First-principles data

[SevenNet-0 (machine-learned potential)] ZrCu2Ga intermetallic (Fm-3m, no. 225), uniaxially strained by -2.25% along [111]: energy relative to the unstrained cell = 0.166 meV/atom, uniaxial stress, positive in tension = -0.363 GPa
[DFT-r2SCAN] strontium silver lead germanide SrAg2PbGe (Imm2, no. 44): volume = 24.4 Å³/atom